Computed values

InGaZnO<sub>4</sub> (amorphous, low density, 4.75 g/cm³), O atom (neighbours Ga at 1.82 Å (which has 4 O), Zn at 1.90 Å (4 O), In at 2.10 Å (4 O); 3.04 Å from the defect) at an O vacancy (charge +1; the missing O was bonded to 1 In and 1 Ga; nearest metals Ga at 1.9 Å, In at 1.9 Å, In at 3.2 Å, Zn at 3.5 Å and Zn at 3.9 Å) by DFT (r2SCAN) (remark: not checked against measurements; a learned potential made the glass; this form is never the stable one in HSE06) → one-third of the trace of the ¹⁷O hyperfine tensor -35.1 MHz, smallest-magnitude principal value of the ¹⁷O hyperfine tensor -21.3 MHz, ¹⁷O HFC tensor principal value of intermediate magnitude -21.7 MHz, oxygen-17 principal hyperfine parameter A of largest magnitude -62.5 MHz